Within r2SCAN + T-matrix and Boltzmann transport, a zirconium atom occupying a silicon lattice site (ZrSi) in 4H-SiC (4H, Si(k) site, neutral charge state, defect concentration 1×10²⁰ cm⁻³) (remark: this method missed its lab check) is found to have a mean phonon-defect scattering rate (2 THz) of 1.0 ns⁻¹, a mean phonon-defect scattering rate (3 THz) of 11 ns⁻¹, a mean phonon-defect scattering rate (4 THz) of 250 ns⁻¹, a mean phonon-defect scattering rate (6 THz) of 150 ns⁻¹, a mean phonon-defect scattering rate (8 THz) of 87 ns⁻¹ and a mean phonon-defect scattering rate (12 THz) of 71 ns⁻¹.